rev-vdW-DF2 predicts that the band of the skeletal bend at CH bonded to two C and Ru (mixed with the skeletal bend at Ru bonded to six C and N; skeletal bend at C bonded to O and Ru; the lower in wavenumber of 2 such; 2 modes per cell) at the reacting site after the step Ru(chd)(CO)3 → Ru(chd)(CO)2* + CO (chd = 1,3-cyclohexadiene) on β-Si3N4(0001) with 6.0 NH2 and 6.0 NH per nm² (1.5 nm² cell) (remark: such values missed their lab check in r2SCAN+rVV10; the product may have lower forms) has an intensity-weighted band centre (harmonic) of 527 cm⁻¹.

PW6B95-D3(BJ)//ωB97X-D3(BJ) gives the gas-phase protolysis TaBr2I3 + HI → TaBrI4 + HBr (remark: the same calculation in ωB97M-V missed its lab check on transition metals' reaction enthalpies) an enthalpy change of the reaction at 298 K of 11.4 kJ/mol.

r2SCAN gives Al3Sc [Pm-3m] (L12 structure, under a constant hydrostatic pressure of 8 GPa, in shear on (111) along [11-2], other stresses relaxed, stress and strain counted from the hydrostatic state) a true shear stress at a shear strain of 1.4% of 1.39 GPa, a true shear stress at a shear strain of 3.5% of 3.33 GPa, a true shear stress at a shear strain of 7% of 6.04 GPa, a true shear stress at a shear strain of 10.5% of 7.85 GPa, a true shear stress at a shear strain of 14% of 8.63 GPa and a true shear stress at a shear strain of 17.5% of 8.93 GPa.

HSE06 on r²SCAN geometries predicts that a Zn atom (bonded to 5 O; to 4 O without the defect; 2.43 Å from the defect) at interstitial H (charge +1; as a hydroxyl; nearest metals Zn at 2.4 Å, Zn at 2.4 Å, Zn at 2.5 Å, Zn at 2.7 Å and In at 2.7 Å) in amorphous indium gallium zinc oxide with an atomic ratio of In:Ga:Zn = 1:1:4 (remark: such values missed their lab check; a learned potential made the glass) has a ⁶⁷Zn NQCC (C_Q) of 16.0 MHz.

LAK ΔSCF on r²SCAN geometries predicts that an O atom (of a hydroxyl; neighbours Zn at 1.96 Å (which has 4 O), Zn at 1.96 Å (4 O), Zn at 2.19 Å (5 O); H at 0.978 Å; 0.98 Å from the defect) at interstitial H (charge +1; as a hydroxyl; nearest metals Zn at 2.4 Å, Zn at 2.5 Å, Zn at 2.5 Å, In at 2.6 Å and In at 3.0 Å) in amorphous indium gallium zinc oxide with an atomic ratio of In:Ga:Zn = 2:1:2 (remark: a learned potential made the glass; includes a lasting rearrangement of the glass; without the cell's charged background, about 0.2 eV higher per unit of positive charge) has an O 1s BE shift vs. mean O BE of the defect-free film of 1.53 eV.

HSE06 predicts that the complex formed by a La dopant on an Al site and a Ga dopant on an Al site (LaAl–GaAl) in alpha-aluminium oxide (charge +2, spin 1, about C1 symmetry, nucleus: O with 3 Al at 1.87 to 1.99 Å, with the most spin) has an atomic p spin population ρp (PAW sphere) of 0.523 electrons.

HSE06 predicts that B on Al's site next to Si on Al's site in wurtzite AlN [P63mc] (charge 0, spin 1/2, about C1 symmetry, nucleus: Al with 4 N at 1.88 to 1.94 Å and 1 B at 2.46 Å, 2.46 Å from the atom with the most spin) (remark: the isotropic part lacks core polarization) has a smallest-magnitude principal component of A(²⁷Al) of 1.94 MHz, a principal ²⁷Al hyperfine coupling of second-largest magnitude of -16.9 MHz and a principal ²⁷Al hyperfine coupling of largest magnitude of -17.3 MHz.

r²SCAN molecular dynamics gives one impact of a neutral 25 eV F atom on bare Cu(111) surface (incidence along the surface normal, impact parameters of 0.71 Å and 1.90 Å with respect to two first-layer Cu atoms, surface temperature 0 K, depth counted downward from the top host atom) (remark: one trajectory, not a mean) a slab kinetic energy at 0.5 fs of 0.00 eV, a slab kinetic energy at 4.3 fs of 0.00 eV, a slab kinetic energy at 8 fs of 0.00 eV, a slab kinetic energy at 12.1 fs of 1.13 eV, a slab kinetic energy at 12.8 fs of 2.29 eV and a slab kinetic energy at 17.7 fs of 9.93 eV.

r²SCAN+rVV10 predicts that a stepped Rh(100) surface with a single Mg adatom at a close-packed step (remark: this method missed its lab check on barriers; the program warned about an electronic state; the slab's magnetism may be an artefact) has an energy barrier for adatom hops across the upper terrace of 0.544 eV, a ledge diffusion barrier, hopping at the foot of the step of 0.370 eV, a descent saddle-point energy for the hop mechanism, relative to the upper-edge adsorption site of 0.964 eV and an excess energy of the hop-down transition state over the terrace-hop transition state of 0.525 eV.

PBEsol gives the band of the symmetric Si-Cl stretch of Cl bonded to Si (mixed with the skeletal bend at Si bonded to Cl, two O and Si; one mode per cell) at the reacting site after the step O-H* + O-Si(SiCl3)Cl2* → (O)2Si(SiCl3)Cl* + HCl (earlier: Si2Cl6 binds at O-H and loses Cl as HCl; SiCl3 = trichlorosilyl) on a-InGaZnO4 (6.9 OH/nm²) (in-plane cell area of 1.2 nm²) (remark: one small patch, and a learned potential made the glass; another conformer than in r2SCAN+rVV10; the product may have lower forms) a mean length of the bonds involved in the stretch of 2.052 angstrom.

PBEsol ΔSCF on HSE06 geometries gives an added Cl atom (bonded to 1 Si at 2.01 Å; 5.5 Å into the amorphous SiO2 from the interface at the Si face (0001) of 4H-SiC) at a Si dangling bond (backed by three O) with added Cl (charge 0; 5.0 Å into the amorphous SiO2 from the interface at the Si face (0001) of 4H-SiC) in a stack of SiO2 on the {0001} faces of 4H-SiC (remark: atoms' shifts narrowly missed their lab check; one small model of the interface) a Cl 2p3/2 CEBE (zero at EV of 4H-SiC, scale calibrated to one measured line) of 198.68 eV.

r2SCAN gives polar orthorhombic (Pca21) ZrO2 with Al on 3.12% of the cation sites and V on 3.12% of the cation sites (stress-free, one quasi-random Zr30AlVO64 cell, single domain, axis 1 the long one and 3 along the polarization as counted from fluorite) (remark: not checked against measurements) a stiffness matrix element C44 of 73 GPa, a stiffness matrix element C55 of 61 GPa and a stiffness matrix element C66 of 97 GPa.

ωB97X-D3(BJ) gives the gas-phase protolysis MoH2(EtCp)2 + CH3OH → MoH(CH3O)(EtCp)2 + H2 a Mo-O distance (new bond, first product) of 2.03 angstrom, a Mo-O Mayer BO (bond formed, product 1) of 0.72, a q_Hirshfeld(Mo) in product 1 of 0.48 e, a new H-H bond length (product 2) of 0.76 angstrom and a Mayer bond order of the new H-H bond in the second product of 1.00.

r²SCAN ΔSCF on r²SCAN+rVV10 geometries predicts that a C atom (in a molecule with no bond to the surface; bonded to 3 H and Al; one of 2 alike) of intact adsorbed AlMe2(OiPr) on 1 ML H(fcc)/Ru(0001) (0.99 nm⁻² coverage) (remark: its lab check passed, but had no case like this; at best metastable, as a reacted form is lower) has a C 1s BE (vs. EF, one-point calibration to experiment) of 282.93 eV.

RPBE//r²SCAN+rVV10 gives the removal of one surface atom as SiF4(g) on restructured low-cristobalite SiO2(101) carrying NH2, after uptake of 4.9 HF nm⁻² (surface area of 1.63 nm² per cell) (remark: not checked against measurements; an upper bound; the surface is metastable, as it has a lower form) an E_removal (easiest site found, any ligands from the surface) of 4.10 eV.

r2SCAN gives Re diffusion along the Σ9 (221)[1-10] symmetric tilt grain boundary in fcc Ir (remark: this method missed its lab check; not relaxed in its magnetic state) a solute segregation energy from the preferred site in bulk iridium (negative for binding) of -0.14 eV.

r2SCAN gives the complex formed by a Li dopant on a Ga site and a B dopant on a Ga site (LiGa–BGa) in wurtzite gallium(III) nitride (charge -1, C1 symmetry, local vibrational mode: the 3rd highest of 9, mostly of atoms other than the defect's B and Li, in a phonon gap) a fraction of the mode's kinetic energy on an N atom 1.96 Å from the defect's Li (larger fraction of 2 such atoms) of 0.25, a fractional contribution to the kinetic energy of the mode from one nitrogen atom located 1.97 Å from the defect lithium of 0.24, a proportion of the vibrational mode's kinetic energy carried by an N neighbour 1.96 Å away from the Li of the defect (lesser share of 2 such neighbours) of 0.19, a kinetic energy fraction of the mode localized on a N atom near the defect of 0.07 and a kinetic energy distribution (KED) fraction for the Li atom in the defect of 0.02.

HSE06//r²SCAN+rVV10 predicts that the (11-20) face of 4H-SiC, initially bare, after uptake of 29.8 H per square nanometre (surface area of 1.07 nm² per cell) (remark: a rebuilt layer, which a real surface needn't reach; r2SCAN+rVV10 missed its lab check on level shifts) has a ΔV_vac relative to the unmodified surface, referenced to the bulk-like potential in the slab interior of -0.59 eV.

G0W0@ωB97X-D3(BJ)//ωB97X-D3(BJ) predicts that gaseous GeCl2Br (name: bromodichlorogermyl radical) (remark: not checked against measurements) has a vertical ionization energy from occupied level 13 (counted from the HOMO, degenerate levels as one) of 18.0 eV, a vertical ionization energy from occupied level 14 (counted from the HOMO, degenerate levels as one) of 24.6 eV, a vertical ionization energy from occupied level 15 (counted from the HOMO, degenerate levels as one) of 25.3 eV and a vertical ionization energy from occupied level 16 (counted from the HOMO, degenerate levels as one) of 26.0 eV.

ωB97M-V//ωB97X-D3(BJ) gives the product complex of the gas-phase ligand exchange Zr(N(CH3)2)4 + AlCl3 → Zr(N(CH3)2)3Cl + Al(N(CH3)2)Cl2 (singlet) (remark: not checked against measurements) an enthalpy relative to the separated reactants at 298 K of -277.2 kJ/mol.

rev-vdW-DF2 gives a single Ta adatom on monolayer WSe2 (remark: the same calculation in r2SCAN+rVV10 missed its lab check on barriers; a closer site of lower spin may have been missed; the adatom is metastable, as it's lower once it enters or rearranges the surface; it may sink or react before it hops) a lowest-barrier direction's hop activation energy of 0.657 eV.

HSE06 on r²SCAN geometries predicts that a Ga atom (bonded to 5 O; 3.13 Å from the defect) at interstitial H (charge -1; as H on metal; nearest metals In at 1.8 Å, In at 1.9 Å, In at 2.8 Å, Ga at 3.1 Å and In at 3.5 Å) in amorphous In-Ga-Zn oxide (In:Ga:Zn = 5:1:6) (remark: such values missed their lab check; a learned potential made the glass; usually not the lowest form at this charge; includes a lasting rearrangement of the glass) has a ⁷¹Ga QCC (C_Q) of -9.2 MHz.

HSE06 gives La_Si defect near the interface between amorphous La2O3 and the amorphous SiO2 beneath it (2.7 Å into the amorphous SiO2 from interface 1, at a site bonded to 4 O, Fermi level at the VBM of amorphous La2O3, against double hcp La and Si) (remark: one site in one model; includes a wider rearrangement of the stack; not converged with the cell's size; a hybrid's energy for a metal is a doubtful reference; not checked against measurements) an E_form(q = -1) of 2.08 eV.

G0W0@ωB97X-D3(BJ)//ωB97X-D3(BJ) predicts that gaseous Hf(OMe)3(OSiMe3) (name: trimethoxo(trimethylsiloxo)hafnium) (remark: not checked against measurements) has a vertical ionization energy from occupied level 1 (counted from the HOMO, degenerate levels as one) of 10.0 eV, a vertical ionization energy from occupied level 2 (counted from the HOMO, degenerate levels as one) of 10.1 eV, a vertical ionization energy from occupied level 3 (counted from the HOMO, degenerate levels as one) of 10.5 eV, a vertical ionization energy from occupied level 4 (counted from the HOMO, degenerate levels as one) of 10.7 eV, a vertical ionization energy from occupied level 5 (counted from the HOMO, degenerate levels as one) of 11.1 eV and a vertical ionization energy from occupied level 6 (counted from the HOMO, degenerate levels as one) of 12.1 eV.

rev-vdW-DF2 with HSE06 band edges predicts that Ru in an interstitial position (Ru_i) in MgSe4Zn3 [P-43m] (ordered alloy, elemental reference states for all atomic chemical potentials) (remark: a lower state may be missing; not checked against measurements) has a formation energy (EF = Eg/2) of 3.43 eV and a stable charge state q at midgap EF of 1 e.

PBEsol on HSE06 geometries gives a Li dopant on a Ga site (LiGa) in zinc blende gallium(III) phosphide (charge -1, spin 1/2, about C3v symmetry, nucleus: Ga with 4 P at 2.34 to 2.38 Å, 2.34 Å from the atom with the most spin, mean of 3 alike) a spin-up minus spin-down electron count in the atom's Voronoi cell of 0.006 electrons.

HSE06 on r²SCAN geometries predicts that an O atom (bonded to 3 In and 1 Zn; 2.29 Å from the defect) at interstitial H (charge +1; as a hydroxyl; nearest metals Zn at 2.3 Å, Ga at 2.4 Å, In at 2.6 Å, Ga at 3.0 Å and In at 3.0 Å) in amorphous In-Ga-Zn oxide (In:Ga:Zn = 3:2:1) (remark: such values missed their lab check; a learned potential made the glass) has a ¹⁷O quadrupolar coupling constant C_Q of 3.16 MHz.

r2SCAN predicts that an O atom (bonded to 1 In, 1 Ga and 2 Zn; 2.95 Å from the defect) at an O vacancy holding one H (charge -1; as H on metal; the missing O was bonded to 2 In and 1 Ga; nearest metals Zn at 1.6 Å, Ga at 1.7 Å, In at 2.3 Å, In at 2.5 Å and In at 3.7 Å) in amorphous indium gallium zinc oxide with an atomic ratio of In:Ga:Zn = 1:2:1 (remark: not checked against measurements; a learned potential made the glass; metals trap two of the electrons, and in HSE06 such forms are almost never as stable as charge +1; without the cell's charged background, about 0.2 eV higher per unit of positive charge; with the core hole its sign may differ) has an initial-state O 1s binding energy relative to the average for oxygen in the defect-free film of 0.02 eV and an O 1s binding energy shift without final-state effects, relative to the same atom in the absence of the defect of -0.17 eV.

r2SCAN predicts that interstitial F near the interface of amorphous SiO2 on amorphous InGaZnO4 (1.7 Å into the amorphous InGaZnO4 from interface 2, bonded to 1 Ga + 1 Zn at charge +1, bonded to 1 In + 1 Zn at charge -1) (remark: one site in one model; one charge is only metastable; the glass itself may hold the carrier; includes a wider rearrangement of the stack; involves a charge at which the stack's own anions bond to each other; the defect moves or rebonds away from this site; its depth differs with its charge; the same calculation in HSE06 missed its lab check) has an E(+1/-1) − EV, with EV of amorphous InGaZnO4 of -0.04 eV.

LAK on r²SCAN geometries gives an O atom (bonded to 1 In and 3 Zn at 1.98 to 2.05 Å) in amorphous indium zinc oxide with an atomic In:Zn ratio of 1:2 (defect-free, melt-quenched sample 6) (remark: such values missed their lab check; a learned potential made the glass) a ¹⁷O quadrupolar coupling constant C_Q of -1.85 MHz.

harmonic transition-state theory on RPBE//rev-vdW-DF2 gives the WSi2(112) surface reaction WOF4* → WF4* + O* (tetragonal structure, Si-terminated slab, 14.5 at./nm² of preadsorbed Si) (in-plane cell area 1.24 nm²) (remark: an adsorbed state may be short-lived; the search may have missed a lower arrangement of the layer; only an estimate, as no saddle converged; may be too fast, as any rise to the separated fragments isn't counted) a log10 of the rate constant of the forward reaction in s⁻¹ at 200 °C of 1.3, a log10 of the rate constant of the forward reaction in s⁻¹ at 300 °C of 3.1 and a log10 of the rate constant of the forward reaction in s⁻¹ at 400 °C of 4.4.

RPBE on PBEsol geometries predicts that Fe solute substituting for Mo at the 71° mixed dislocation with Burgers vector 1/2⟨111⟩ in molybdenum (Mo) [Im-3m] (b = 1/2⟨111⟩, ξ ∥ ⟨111⟩, (110) glide plane, defect repeated periodically every 8.1 Å along the line) (remark: the same calculation in r2SCAN missed its lab check in other metals) has a defect–dislocation binding energy, positive for attraction of 0.82 eV.